Computed values

According to DFT (LDA), a Nb substitutional on W (site 1 of 2) in Mo1 Te8 V1 W2 in Pmm2, No. 25 (on 1 of 4 sublattice sites) has a density of states within about 0.4 eV of the Fermi level of 0.465 states/eV per atom, a spin polarisation near the Fermi level of -5.21 %, a net spin moment of the cell of 1.797 μB and a largest spin moment on one atom of 0.752 μB.

According to DFT-HSE06, a neutral Ca vacancy (site 2 of 3) in SrCa5Ag6 in P2/m (24-atom cell) has a density of states within about 0.4 eV of the Fermi level of 0.488 states/eV per atom.

According to DFT-PBEsol, PdNiCu in I4mm has a bulk modulus of 196 GPa.

According to DFT-r2SCAN, HfIr2In in I4/mmm has a density of states within about 0.4 eV of the Fermi level of 0.202 states/eV per atom.

At the r2SCAN+SOC level, Al4 In1 P3 Sb2 in R3m, No. 160 shows a theoretical band gap of 0.65 eV.

At the DFT (LDA) level, a Zn substitutional on Nb (12-fold site) in Nb5 Te4 in I4/m, No. 87 (on 1 of 25 sublattice sites) shows a density of states within about 0.4 eV of the Fermi level of 0.509 states/eV per atom.

At the MACE-MPA-0 (machine-learned potential) level, a (0 1 0)-oriented surface of Cu1 Ni1 Ru1 in Imm2, No. 44 (5.4 Å thick layer) shows a surface energy of 1.99 J/m².

At the DFT (LDA) level, a P substitutional on Sn in distrontium stannate (Sr₂SnO₄) in P4₂/ncm, No. 138 (on 1 of 4 sublattice sites) (remark: doubtful: it includes the strain energy of another functional's geometry) shows a substitution energy of 0.17 eV.

At the DFT-r2SCAN level, a neutral vacant Sc site (site 2 of 2) in Ga2 In3 N8 Sc3 in P2/m, No. 10 (32-atom supercell) shows a mean outward shift of the defect site's first shell of neighbours of 0.191 Å and a largest shift of a host atom of 0.265 Å.

According to DFT-HSE06, a (101̄0)-oriented surface of Fe1 Ga3 Ge2 La3 in P6̄2m, No. 189 (6.2 Å thick layer) has a theoretical band gap of 0.00 eV.

According to DFT-HSE06, Co2 Ni1 Pd6 in Fmmm, No. 69 (remark: doubtful: the cells may be in different spin or electronic states, so their differences needn't come from the stated change) has a magnetic moment of 0.80 μB per atom.

At the DFT-r2SCAN level, a (0 0 1)-oriented surface of lunar caustic (AgNO₃) in P2₁2₁2, No. 18 (10.2 Å thick layer) shows a surface energy of 0.28 J/m².